First-principles data

According to transition-state theory on optB88-vdW//r²SCAN+rVV10 (no better than guessing on published processes), the initial uptake of MoCl5 after the inhibitor thiophene (100 Pa; a layer with a one-molecule gap in each cell wherever it stays) on pristine W(110) compared with an amorphous Si$_{3}$N$_{4}$ surface carrying 4.3 NH$_{2}$ and 4.3 NH groups per nm² (p$_{precursor}$ = 10 Pa) (remark: r2SCAN+rVV10 missed its lab check on sticking probabilities; first steps on ideal surfaces, not a film's selectivity; one patch of a glass that a learned potential made; the slab has a lower form; this approach missed its lab check on selectivity; uptake on Si3N4 may be too high; uptake on W(110) may be too high) has a log10 of the uptake rate ratio of W(110) to Si$_{3}$N$_{4}$ at 250 °C of 0.0, a log10 of the uptake rate ratio of W(110) to Si$_{3}$N$_{4}$ at 400 °C of 0.0 and a log10 of the uptake rate ratio of W(110) to Si$_{3}$N$_{4}$ at 550 °C of 0.4.